{"formula": "Al₄LuSrGe₄", "sg": "P2/m, monoclinic", "case": "+2.4% equibiaxial strain in (001)", "xc": "PBEsol", "DOS within ~0.2 eV of EF [states/eV per atom]": 0.249}
{"formula": "Cs5NaSe3", "sg": "P-62m", "xc": "PET-OMAD-S (machine-learned potential)", "Hill-averaged shear modulus GH [GPa]": 2.76, "aggregate Young's modulus Y (VRH) [GPa]": 7.64, "elastic constant C11 [GPa]": 26.47, "elastic constant C12 [GPa]": 21.59, "elastic constant C13 [GPa]": 1.01, "elastic constant C33 [GPa]": 13.43}